DFT results

According to r2SCAN+rVV10, F-43m CdSe(110) on P-43n Ag3PO4(110) has a work of interfacial separation of 0.804 J m-2, a d_min (film–substrate) of 2.24 Å and an interface dipole potential of 0.294 eV. At the r2SCAN+rVV10 level, P6/mmm LaZn5(11-21) on Cmcm TaB(010) shows a work of interfacial separation of 3.72 J m-2, a d_min (film–substrate) of 2.28 Å and a contact potential difference of -0.526 eV. According to r2SCAN+rVV10, tetragonal LaSF(001) with a tetragonal Sr2TiO4(001) overlayer has a work of interfacial separation of 1.01 J m-2, a d_min (film–substrate) of 2.77 Å and an interface dipole potential of -2.71 eV. According to r2SCAN+rVV10, cubic ZnS(110) with a tetragonal ScVO4(101) overlayer has a work of interfacial separation of 0.619 J m-2, a d_min (film–substrate) of 2.08 Å and an interface dipole potential of -0.938 eV.